- decomposition of SiH4* to SiH3* + H* over silicon-terminated Mo3Si(110) with preadsorbed iodine (6.7 atoms/nm²), 1.35 nm² cell: r²SCAN+rVV10//rev-vdW-DF2 (remark: the same calculation in rev-vdW-DF2 missed its lab check on clean surfaces' barriers; the layer rearranges into a higher form than its reference, and a lower one may exist; it binds differently on the clean surface) energy of the transition state less that on the clean surface, both relative to the gas 1.94 eV
- reaction AlCpI2* → AlCpI* + I* on Al/Ir-terminated IrAl(110): RPBE//rev-vdW-DF2 (remark: an adsorbate's ring lies on the surface, and has nearly left its metal; no saddle was found on the path) energy of the proposed path's top above the adsorbed reactant 0.47 eV
- dimer-reconstructed (100) face of Si0.5Ge0.5 with OH bound to each dimer's silicon atom and H to its germanium partner, alternating sides along the row, etch step (*GeH)(*Si)2Si(OH) + HBr(g) → (*GeH)(*Si)2SiBr + H2O(g) (HBr replacing OH), at the Si that starts bonded to O at 1.66, Si at 2.35, Si at 2.36 and Ge at 2.47 Å, whose 1.66 Å bond breaks, 1.22 nm² cell: r²SCAN+rVV10 (remark: its k-points omit Γ, so the gap may be too wide; one random arrangement of the alloy) highest occupied level of the slab (before the step, relative to vacuum) -4.73 eV, lowest unoccupied level of the slab (before the step, relative to vacuum) -3.24 eV, highest occupied level of the slab (after the step, with any gaseous product gone, relative to vacuum) -4.93 eV
- zincblende BAs, La_B–V_B, in the lowest form on its migration path: r2SCAN (remark: not checked against measurements) relaxation volume (charge -3, Fermi level at the valence band top) 29.4 Å³, relaxation volume (charge -3, Fermi level at the conduction band bottom) 32.7 Å³
- F/Cu(100) with 11.8 F atoms nm⁻² adsorbed on the originally clean surface, 1.01 nm² cell: r²SCAN+rVV10 (remark: a rebuilt layer, which a real surface needn't reach; from a provisional projection) mean F-Cu ICOHP (added F bonded to 4 Cu) -0.85 eV, mean F-Cu bond order ICOBI (added F bonded to 4 Cu) 0.10
- bare W(110), band of the antisymmetric Si-C stretch of CH3 bonded to Si and W (one mode per cell) at the reacting site after the step SiMe3(NMe2) → SiMe3* + NMe2*, 1.1 nm² cell: rev-vdW-DF2 (remark: such values missed their lab check in r2SCAN+rVV10; the product may have lower forms) harmonic wavenumber 628 cm-1
- reaction CuI* → Cu* + I* on Al-terminated θ-CuAl2(001) precovered with 19.2 H per nm², 1.46 nm² cell: r²SCAN+rVV10//rev-vdW-DF2 (remark: this method puts whole depositions too far uphill; the layer rearranges into a higher form than its reference, and a lower one may exist) reaction energy (each species adsorbed separately) -0.08 eV
- a-SiO2 surface with an areal OH density of 4.1 × 10¹⁴ cm⁻², reaction O-H* + O-La(OH)2* → (O)2La(OH)* + H2O (condensation; following O-H* + LaCp3 → O-La(C5H5)2* + CpH and then O-La(C5H5)2* + H2O → O-La(C5H5)(OH)* + CpH and then O-La(C5H5)(OH)* + H2O → O-La(OH)2* + CpH; the grafted La is bonded to two O and three OH of the surface), 1.45 nm² cell: HSE06-D3(BJ)//r²SCAN+rVV10 (remark: not checked against measurements; one patch of a glass that a learned potential made; other bonds change too) activation barrier (from the start of the path) 0.05 eV, reverse barrier (from the adsorbed products) 0.23 eV, overall barrier (largest rise from any state to a later one, desorption included) 0.91 eV
- non-crystalline Ga-Zn oxide of metal composition Ga:Zn = 1:5, O atom (neighbours Zn at 1.98 Å (which has 4 O), Zn at 2.00 Å (4 O), Zn at 2.03 Å (4 O), Zn at 2.04 Å (4 O)), defect-free, quenched sample 4: LAK ΔSCF on r²SCAN geometries (remark: not checked against measurements; a learned potential made the glass) core-level O 1s binding-energy shift (relative to its element's mean in the defect-free film) 0.17 eV
- amorphous InGaZnO4 of low density (5.53 g/cm³), O atom (bonded to 3 In; 2.94 Å from the defect) at an O vacancy holding two H (charge 0; as two H on metals; the missing O was bonded to 3 In and 1 Ga; nearest metals Ga at 1.9 Å, In at 2.3 Å, In at 2.4 Å, In at 2.8 Å and Zn at 3.3 Å): r2SCAN (remark: such values missed their lab check; a learned potential made the glass; includes a lasting rearrangement of the glass) quadrupole coupling C_Q of ¹⁷O 5.54 MHz, field-gradient asymmetry η 0.68
- near-interfacial O_i defect in an a-Al2O3/a-InGaZnO4 stack, 4.1 Å into the amorphous InGaZnO4 from interface 2, bonded to 1 Ga + 1 O + 1 Zn at charge 0, bonded to 1 Al + 2 In + 1 Zn at charge -2: HSE06 (remark: one site in one model; includes a wider rearrangement of the stack; not converged with the cell's size; its depth differs with its charge; this method missed its lab check) transition level above valence band of amorphous InGaZnO4 (0/-2) 1.42 eV, transition level below conduction band of amorphous InGaZnO4 (0/-2) 1.20 eV, transition level above valence band of amorphous Al2O3 (0/-2) 1.33 eV, transition level below conduction band of amorphous Al2O3 (0/-2) 4.11 eV
- oxidative attack of peracetic acid on the Ge–Sn bond of GeH2(OH)–SnH3 (a cluster mimicking GeSn) in aqueous medium, 3 further explicit waters, etchant at 1 mol/L, one-step oxidation: ωB97M-V/C-PCM//B3LYP-D4 (remark: this method missed its lab check) Gibbs energy of the transition state relative to the separated reactants (Ge-O forms, Sn-O forms, Ge-Sn breaks, O-O breaks and H transfer, 25 °C) 124.9 kJ/mol